When decomposition of adsorbed CHCHO to adsorbed HCO and adsorbed CH on the Ru(10-15) surface is calculated with r2SCAN+rVV10//rev-vdW-DF2 (remark: the same calculation in rev-vdW-DF2 missed its lab check), the activation energy from the adsorbed reactant is 0.92 eV.
We ran optB88-vdW//rev-vdW-DF2 on the reaction H2O* → OH* + H* on Mo(110) precovered with 8.0 O per nm² (1.12 nm² cell) (remark: the same calculation in rev-vdW-DF2 missed its lab check on clean surfaces' barriers; the barrier may be too high, as the path starts above the reactants' lowest state) and found that its activation energy from the adsorbed reactant is 0.84 eV, its reverse barrier height, Eb,rev, from products at infinite separation on the surface is 1.66 eV and its transition-state destabilisation relative to the clean surface, both energies referenced to the gas (positive = less stable) is 0.31 eV.
We ran optB88-vdW//rev-vdW-DF2 on Co–PF3 bond cleavage in adsorbed Co(PF3), giving Co* + PF3*, on Co/Si-terminated CoSi(100) (remark: the same calculation in rev-vdW-DF2 missed its lab check) and found that its activation energy from the adsorbed reactant is 0.42 eV.
When the elementary step CCOH* + * → CCO* + H* on Cu(111) is calculated with optB88-vdW//rev-vdW-DF2 (remark: the same calculation in rev-vdW-DF2 missed its lab check), the activation energy from the adsorbed reactant is 0.59 eV.
When the reaction CH3N(C)CH2CH2N(C)CH3* → CH3N(C)CH2CH2N(C)CH2* + H* on Al/Co-terminated CoAl(110) is calculated with optB88-vdW//rev-vdW-DF2 (remark: the same calculation in rev-vdW-DF2 missed its lab check), the activation energy from the adsorbed reactant is 1.40 eV.
We ran RPBE//rev-vdW-DF2 on the reaction CH2C* → CH2* + C* on Ir(111) (remark: further bonds break past the saddle) and found that its activation energy from the adsorbed reactant is 1.94 eV.
We ran r2SCAN+rVV10//rev-vdW-DF2 on the Mo(OH)* → Mo* + OH* step on silicon-terminated tetragonal MoSi2(112) (remark: the same calculation in rev-vdW-DF2 missed its lab check; the saddle is mainly another motion than the bond's breaking) and found that its activation energy from the adsorbed reactant is 1.30 eV.
When the reaction Rh(CH2CHCHCH2)(Cp)* → Rh(CH2CHCCH2)(Cp)* + H* on Rh(111) is calculated with RPBE//rev-vdW-DF2, the activation energy from the adsorbed reactant is 0.89 eV and the transition-state energy relative to the gas-phase reactant is 0.31 eV.